RPBE run on InScN2 [Pna21], (010) surface, 7.0 Å film finished: conduction band minimum below the vacuum level = 2.31 eV
DFT-PBEsol run on TiSiO₄ [No. 65], (0 1 0) slab, 12.7 Å film finished: conduction band minimum below the vacuum level = 6.58 eV
HSE06@PBE run on MgZnO₂ [No. 26], (0 1 0) slab, 5.6 Å film finished: conduction band minimum below the vacuum level = 2.94 eV
DFT-PBE run on Ga₂AlP₃ [No. 119], (1 0 0) slab, 7.7 Å film finished: conduction band minimum below the vacuum level = 4.25 eV
DFT-PBEsol run on tetragonal LaVO₄, (1 1 0) slab, 5.3 Å film finished: conduction band minimum below the vacuum level = 3.86 eV
hybrid DFT (HSE06) run on PbCdSSe [No. 160], (112̄0) slab, 8.3 Å film finished: conduction band minimum below the vacuum level = 3.28 eV
hybrid DFT (HSE06) run on Sn2SSe [Pmn21], (100) surface, 8.2 Å film finished: conduction band minimum below the vacuum level = 3.97 eV
hybrid DFT (HSE06) run on orthorhombic tridymite (SiO₂) [No. 20], (1 1 0) slab, 13.2 Å film finished: conduction band minimum below the vacuum level = 4.43 eV; vs measured: SiO2 (amorphous): electron affinity = 0.9 eV (300 K, approximate)
DFT-PBE run on NaCl-type LiH, (0 0 1) slab, 16.1 Å film finished: conduction band minimum below the vacuum level = 1.72 eV
LAK run on Ba3GaN3 [P63/m], (0001) surface, 5.7 Å film finished: conduction band minimum below the vacuum level = 1.89 eV
HSE06@PBE run on GaN, slab cut parallel to the (101̄0) plane, about 14 Å thick, with B for the outermost Ga finished: conduction band minimum below the vacuum level = 3.52 eV
DFT (LDA) run on InGaSe₂ [No. 164], 2D form, 4 layers finished: conduction band minimum below the vacuum level = 4.90 eV
hybrid DFT (HSE06) run on rock-salt SnTe [No. 225], (0 0 1) slab, 12.6 Å film (remark: doubtful: the k-points may have missed a band edge, or a crossing of bands) finished: conduction band minimum below the vacuum level = 3.38 eV; vs measured: SnTe (cubic, Fm-3m): electron affinity = 4.5 eV (298 K)
RPBE run on wurtzite InAs [P63mc], (10-10) surface, 11.3 Å film finished: conduction band minimum below the vacuum level = 4.04 eV; vs measured: InAs (zincblende, F-43m): electron affinity = 4.92 eV (298 K)
HSE06@PBE run on Ge₂SiN₄ [No. 11], (0 1 0) slab, 7.6 Å film finished: conduction band minimum below the vacuum level = 4.59 eV
optB88-vdW run on Pb₂SSe [No. 166], (112̄0) slab, 8.6 Å film finished: conduction band minimum below the vacuum level = 3.53 eV